{"formula": "SiO₂ over Si₃N₄", "case": "Si atom (bonded to 2 O at 1.61 to 1.64 Å, 1 N at 1.70 Å and 1 Si at 2.42 Å; 1.3 Å from the defect's centre; 0.1 Å into the amorphous Si3N4 from the interface) at an O vacancy (charge -1; spin moment 1 μB; 0.3 Å into the amorphous Si3N4 from the interface) in a stack", "xc": "PBEsol ΔSCF on HSE06 geometries", "remark": "atoms' shifts narrowly missed their lab check; one small model of the interface; the carrier is trapped on other atoms nearby; the frozen core made Si's shifts 12% too large in test molecules", "Si 2p chemical shift due to initial-state effects, relative to the same atom in the defect-free system [eV]": -0.89, "Si 2p chemical shift due to final-state effects, relative to the same atom in the defect-free system [eV]": -0.50}
{"formula": "TiN", "sg": "Fm-3m", "case": "ordered alloy with Cl on 1 of 8 N sites, neutral Ti8N7Cl cell of symmetry Fm-3m, in tension along [100], other stresses relaxed", "xc": "DFT-r2SCAN", "volumetric strain at a tensile strain of 1% [%]": 0.7, "volumetric strain at a tensile strain of 2.5% [%]": 1.7, "volumetric strain at a tensile strain of 5% [%]": 3.4, "volumetric strain at a tensile strain of 7.5% [%]": 5.0, "volumetric strain at a tensile strain of 10% [%]": 6.6, "volumetric strain at a tensile strain of 12.5% [%]": 8.2}
{"formula": "Ni-segregated Cu(111)/wz-AlN(0001̄) coincidence interface, N-terminated", "case": "0.72 nm² of interface per solute atom, surface cell ratio 13:9, relative rotation 13.9°, residual AlN strain -2.2% / -2.2%", "xc": "DFT-r2SCAN", "remark": "not checked against measurements; an idealized interface, with no sites tried inside the AlN; the cell's two interfaces act on each other across the thin layer; the conductor would break within itself first; the fracture surfaces are metastable", "E_seg^FS, solute from a bulk substitutional site in Cu to the Cu fracture surface (negative = binding) [eV]": -0.02}
{"formula": "the reactant complex of the gas-phase abstraction Ru(cod)(CO)3 + CH3 → Ru(cyclo[CH2CH2CHCHCH2CHCHCH])(CO)3 + CH4", "case": "doublet; cod: 1,5-cyclooctadiene", "xc": "PBE0-D3(BJ)//ωB97X-D3(BJ)", "remark": "not checked against measurements", "298 K enthalpy referenced to the isolated reactants [kJ mol⁻¹]": -4.9}
{"formula": "elementary step Al(CH₃CH(CH₂)CH₃)2* + RuF₅* → Al(CH₃CH(CH₂)CH₃)2F* + RuF₄* over RuAl(100) with Al termination", "xc": "harmonic transition-state theory on optB88-vdW//rev-vdW-DF2", "remark": "the same calculation in rev-vdW-DF2 missed its lab check on barriers; a lower minimum lies just before the saddle; only an estimate, as no saddle converged", "log₁₀(k1/s⁻¹), forward step, per site with θ = 1 for each adsorbed reactant, T = 200 °C": 11.3, "log₁₀(k1/s⁻¹), forward step, per site with θ = 1 for each adsorbed reactant, T = 300 °C": 11.6, "log₁₀(k1/s⁻¹), forward step, per site with θ = 1 for each adsorbed reactant, T = 400 °C": 11.9}
{"formula": "Er-substituted polar orthorhombic ZrO₂ with Er on 6.25% of cation sites and 1.56% of the O sites vacant to compensate it", "case": "coherent with the (001) plane of the polar phase at 0% biaxial strain, in its own most stable orientation, one SQS supercell (Zr₃₀Er₂O₆₃)", "xc": "HSE06 on r²SCAN+rVV10 geometries", "remark": "not checked against measurements; 4f levels left out", "HOMO energy relative to the polar Pca2_1 film, anion-aligned [eV]": 0.00, "E_CBM − E_CBM(polar Pca21 film), aligned at the anions [eV]": 0.00}
{"formula": "otherwise H-covered InN(0001)", "case": "reaction H2(g) + C2H5* → H* + C2H6(g) (exchange with a surface group; the molecule's H atom bonds to the surface group's C atom, and the rest of the molecule stays on the surface) at a surface In atom, H on three top atoms in four, a neighbouring In bears H, 1.30 nm² cell", "xc": "HSE06-D3(BJ)//r²SCAN+rVV10", "remark": "not checked against measurements", "adsorption energy before reaction, E(adsorbed) − E(separated) [eV]": -0.20, "ΔE_rxn from the separated reactants to the separated products [eV]": -0.16, "product-complex energy relative to the separated reactants (products adsorbed, not yet desorbed) [eV]": -0.65, "desorption energy of the gaseous product [eV]": 0.49}
{"formula": "Al(N(CH3)2)2(EtCp) adsorbed on Al-terminated Ni2Al3(10-11)", "xc": "rev-vdW-DF2", "remark": "this method missed its lab check on binding energies; an adsorbate's ring lies on the surface, and has nearly left its metal", "harmonic ΔG_ads at 200 °C, 10 Pa [eV]": -1.65, "harmonic ΔG_ads at 300 °C, 10 Pa [eV]": -1.28, "harmonic ΔG_ads at 400 °C, 10 Pa [eV]": -0.92}